DFT results

Crystal & Case & Method & Interatomic distance d_O–Al from the defect O, averaged over 3 adjacent Al atoms [Å] & net integrated spin magnetization [μB] \\
\hline
w-aluminum nitride & O$_\text{i}$ defect, q = -2, C3v & DFT-r2SCAN & 1.789 & 0 \\